Computed values

At the rev-vdW-DF2 level, the sublimation Ga2(tBu-dad)2H2(s) → Ga2(tBu-dad)2H2(g) (P21/c molecular crystal, primitive cell of 2 formula units, disorder represented by an ordered model) (remark: this method missed its lab check on differences between like compounds; this functional's sublimation energies depend on the pseudopotentials) shows a static sublimation energy without vibrational contributions of 133.8 kJ/mol, an enthalpy of sublimation at 298 K, estimated as the static sublimation energy minus 2RT of 128.9 kJ/mol, a negative of the intermolecular contribution to the lattice energy (−U_inter) of 136.1 kJ/mol and a molecular relaxation energy (gas-phase minimum minus isolated molecule at its crystal geometry) of -2.2 kJ/mol.